First-principles data

Within optB88-vdW//rev-vdW-DF2, CO₂(ads) on O-precovered Ru(10-15) with an O areal density of 14.8 × 10^14 cm⁻² (A = 1.35 nm²) (remark: the same calculation in rev-vdW-DF2 missed its lab check on clean surfaces; the search may have missed a lower arrangement of the layer) is found to have a ΔE_ads (negative for stable adsorption) of -0.31 eV.

Ru(EtCp)2 adsorbed on Ge(100)-(2×1), with one OH and one H on each dimer, and every OH on the same side of the row (molecularly adsorbed at 0.78 per nm²) was studied in RPBE-D3//r2SCAN+rVV10 (remark: not checked against measurements), where its binding energy to the surface (negative if bound) equals -0.82 eV.